Computed values

KPt₂S₃ [R-3m, #166] by r2SCAN meta-GGA -> average atomic basin volume of potassium from Bader analysis 22.5 Å^3, average atomic basin volume of platinum from Bader analysis 20.0 Å^3, average atomic basin volume of sulfur from Bader analysis 25.4 Å^3
BaAl2Ti2O8 [P-3] by HSE06 hybrid DFT -> calculated bandgap 6.57 eV
KLu(C₂O₄)₂·4H₂O [I4₁/a, #88] by r²SCAN+rVV10 -> average atomic basin volume of potassium from Bader analysis 19.4 Å^3, average atomic basin volume of lutetium from Bader analysis 11.4 Å^3, average atomic basin volume of hydrogen from Bader analysis 2.0 Å^3, average atomic basin volume of carbon from Bader analysis 5.4 Å^3, average atomic basin volume of oxygen from Bader analysis 17.1 Å^3
ScNb2Zn6 [P6/mmm] by r2SCAN meta-GGA -> atomic volume 15.7 Å³ per atom